1. Ti2Co2Ir2ZnIn in P-4m2: DFT (r2SCAN) absorption of a small sphere in water (400 to 700 nm) 8.1 μm²/μm³, absorption of a small sphere in water (700 to 1350 nm) 4.9 μm²/μm³
2. B1 calcium telluride: r2SCAN+rVV10 mean Bader charge (Ca) 1.48 e, mean Bader charge (Te) -1.48 e